r2SCAN+rVV10 run on amorphous SiO2 with 4.1 OH per nm², C atom (in a molecule with no bond to the surface; bonded to 3 H and Hf; C-Hf 2.27 Å) of intact adsorbed HfCp2Me2, coverage 0.69 per nm² (remark: one small patch, and a learned potential made the glass; the surface is metastable, as it has a lower form) finished: C–H bond length = 1.10 angstrom, vertical position with respect to the top non-H surface atom prior to adsorption = 2.0 angstrom
r2SCAN+rVV10 run on fluorinated monoclinic HfO₂(1̄11) with a surface F density of 18.3 × 10¹⁴ cm⁻², C atom (bonded to 3 H and C) of intact adsorbed EtOH, adsorbed at a surface density of 0.76 × 10¹⁴ per cm² (remark: the surface is metastable, as it has a lower form; a bond of the surface opens) finished: C–H bond length = 1.09 angstrom, bonded C–C distance = 1.51 angstrom, vertical position with respect to the top non-H surface atom prior to adsorption = 1.7 angstrom